DFT results

rhombohedral KAl3(SO4)2(OH)6 (R-3m)
functional: r²SCAN
rms thermal displacement of S atoms parallel to c at 298 K: 0.066 Å
298 K rms displacement ⟨u_⊥c²⟩^(1/2) of sulfur atoms: 0.071 Å
rms thermal displacement of O atoms parallel to c at 298 K: 0.089 Å
298 K rms displacement ⟨u_⊥c²⟩^(1/2) of oxygen atoms: 0.086 Å